Computed values

DFT-PBEsol predicts that Tl$_{4}$SiGe$_{3}$P$_{4}$ (Cm) has a ΔH$_{f}$ of 0.17 eV/atom.
PET-OMat-S (machine-learned potential) gives HfMoNi2Ge4 (P4mm) a ΔH$_{f}$ of -0.32 eV/atom.
DFT-PBEsol gives Sr$_{2}$GeAl$_{7}$ (P-4m2) a ΔH$_{f}$ of -0.22 eV/atom.
DFT-PBEsol predicts that Hf2NbGa (P4/mmm) has a ΔH$_{f}$ of -0.27 eV/atom.
SCAN+rVV10 predicts that ZnTiN2 (I-42d) (remark: doubtful: it includes the strain energy of another functional's geometry) has a ΔH$_{f}$ of -1.11 eV/atom.
SCAN predicts that Al$_{5}$As$_{3}$O$_{3}$ (Pmm2) has a ΔH$_{f}$ of -1.56 eV/atom.
DFT-r2SCAN predicts that Ga3BP4 (Amm2) has a ΔH$_{f}$ of -0.34 eV/atom.
BEEF-vdW gives ThMgBr$_{6}$ (P-31m) a ΔH$_{f}$ of -1.83 eV/atom.
DFT-PBEsol predicts that Zn$_{2}$Be$_{4}$S$_{3}$Se$_{3}$ (P3m1) has a ΔH$_{f}$ of -0.83 eV/atom.
rVV10 predicts that CdCaF$_{2}$Cl$_{2}$ (P2/m) has a ΔH$_{f}$ of -2.58 eV/atom.
DFT-PBEsol predicts that In$_{3}$P$_{2}$Sb (Imm2) has a ΔH$_{f}$ of -0.14 eV/atom.
MACE-MPA-0+D3(BJ) (machine-learned potential) gives SnZnSc$_{2}$O$_{6}$ (R3) a ΔH$_{f}$ of -2.73 eV/atom.
DFT-HSE06 predicts that Zn$_{3}$Be$_{2}$STe$_{4}$ (R3m) (remark: doubtful: it includes the strain energy of another functional's geometry) has a ΔH$_{f}$ of -0.56 eV/atom.
rVV10 gives InGeSbSe4 (R3m) a ΔH$_{f}$ of -0.33 eV/atom.
DFT-PBEsol gives Zn2Cd2SeTe3 (Amm2) a ΔH$_{f}$ of -0.42 eV/atom.
PBEsol+D3(BJ) predicts that Ca$_{2}$Sr$_{2}$Rb$_{3}$CsAs$_{4}$ (Fmm2) (remark: doubtful: it includes the strain energy of another functional's geometry) has a ΔH$_{f}$ of -0.82 eV/atom.
DFT-r2SCAN predicts that Au$_{9}$Ni$_{2}$Li (P-3m1) has a ΔH$_{f}$ of -0.06 eV/atom.
DFT-HSE06 gives WCoN$_{2}$ (P6$_{3}$mc) (remark: not the ground state) a ΔH$_{f}$ of -0.37 eV/atom.
revTPSS predicts that AuNiTi$_{2}$ (P4mm) (remark: doubtful: it includes the strain energy of another functional's geometry) has a ΔH$_{f}$ of -0.37 eV/atom.
MS1 predicts that Cu$_{2}$Na$_{4}$PSb (Amm2) (remark: doubtful: it includes the strain energy of another functional's geometry) has a ΔH$_{f}$ of -0.34 eV/atom.
DFT-PBEsol gives Sr$_{5}$AsP$_{7}$ (Cm) a ΔH$_{f}$ of -0.90 eV/atom.
MACE-MPA-0 (machine-learned potential) gives GaIn$_{2}$As$_{3}$ (P3m1) a ΔH$_{f}$ of -0.26 eV/atom.
DFT-HSE06 predicts that SiSn (I2$_{1}$2$_{1}$2$_{1}$) (remark: doubtful: it includes the strain energy of another functional's geometry) has a ΔH$_{f}$ of 0.13 eV/atom.
DFT (LDA) predicts that AlZnAgTi (Pmmm) has a ΔH$_{f}$ of -0.26 eV/atom.